Calculated properties

formula, symmetry, functional, energy separation between the two highest valence bands [eV]
orthorhombic Ta3O7F, Cmmm, r²SCAN, 0.01
CuScSnS3, Pnma, r²SCAN, 0.00
Zn3I2Cl4, P-4m2, r2SCAN+rVV10, 0.79
monoclinic SrCaSn2Te4, P2/m, r2SCAN+rVV10, 0.74
K2B4O5(OH)4·H2O, P-1, r²SCAN, 0.00
orthorhombic In3AsSe3, Pmn21, r2SCAN+rVV10, 0.04
orthorhombic LiRhZrO4, Imma, r²SCAN, 0.05
tetragonal cesium hydrosulfide, I4/m, r2SCAN+rVV10, 0.03
orthorhombic CoSbP, Pbca, r²SCAN, 0.11
RbTlCaBr4, I4mm, r2SCAN+rVV10, 0.02
orthorhombic SrTbAuTe3, Cmcm, r2SCAN+rVV10, 0.04
Ba2AuSb, Fm-3m, r2SCAN+rVV10, 0.71
rhombohedral K3CdIn3Br8, R-3m, r2SCAN+rVV10, 0.01
monoclinic LuBiO4, C2/c, r²SCAN, 0.20
orthorhombic NaPaSe2S, Cmcm, r2SCAN+rVV10, 0.00
monoclinic C8H16Br2S2Se, C2/c, r2SCAN+rVV10, 0.00
Er2H2IBr3, P3m1, r2SCAN+rVV10, 0.00
orthorhombic RbLaTeCl2, Cmcm, r2SCAN+rVV10, 0.00
monoclinic C15H8F3NO2, Cc, r2SCAN+rVV10, 0.04
trigonal CsK2Sb2Br9, P-3m1, r2SCAN+rVV10, 1.40
trigonal GeIBr, P3m1, r2SCAN+rVV10, 0.78
CsKCd2Sb2, P-3m1, r2SCAN+rVV10, 0.00
Tl2GeCl4, I4/mmm, r2SCAN+rVV10, 2.66
orthorhombic C2O2N2Br2, P212121, r2SCAN+rVV10, 0.00
triclinic C12H14I2N2O8, P-1, r2SCAN+rVV10, 0.00
trigonal magnesium tantalate, P321, r²SCAN, 0.00
tetragonal NaAg2Br3, I4/mmm, r2SCAN+rVV10, 0.00
Rb3CuO2, P21/c, r²SCAN, 0.00
monoclinic Tl2YScS4, P2/m, r2SCAN+rVV10, 0.94
rhombohedral Ca2PbTeO6, R3, r²SCAN, 0.78
trigonal LaTiSbO6, P-31c, r²SCAN, 0.00
Ca2GaAlO5, Cmc21, r²SCAN, 0.01